Simulation summary

| Formula | Symmetry | System | Method | Atomic volume [Å³ per atom] |
|---|---|---|---|---|
| cubic Ag₃Pt | Pm-3m | - | DFT (PBEsol) | 16.1 |
| cubic AlBa₃O | Pm-3m | - | rMS-RPBEl | 33.6 |
| orthorhombic Rh₅Ti | Cmmm | at 15 GPa | DFT-LDA | 12.8 |
| orthorhombic Ba₂O₃Sr | Cmcm | at 3 GPa | DFT (PBEsol) | 18.1 |